Calculations on a 2D slab of BiScTe₃ in No. 160 (2-layer slab) with r2SCAN+D3(BJ) yield an average nearest-neighbor distance ⟨d_NN⟩ of 2.969 Å, a distance between the outermost atomic planes of 17.38 Å and an average layer-to-layer distance of 10.26 Å.

With r2SCAN meta-GGA, we obtain for a neutral arsenic-on-indium antisite (site 1 of 4) in In₄GaAsSb₄ in No. 160 (periodic cell with 30 atoms) a mean radial displacement of the defect's first coordination shell (positive outward) of -0.014 Å and a largest displacement of a host atom of 0.044 Å.